Calculated properties

Sn2HfSSe5, free-standing 2D crystal, +0.75% biaxial strain in its plane; GGA-PBEsol; computed smallest direct gap 0.897 eV
SnSi4Ge5 [I-4], -0.8% uniaxial strain along [001]; GLLB-SC; computed smallest direct gap 1.646 eV
Ge11Si [Cm]; mBJ; computed smallest direct gap 0.849 eV
SnPtS4, sheet, -1% biaxial strain in its plane; HSE06@PBE; computed smallest direct gap 2.565 eV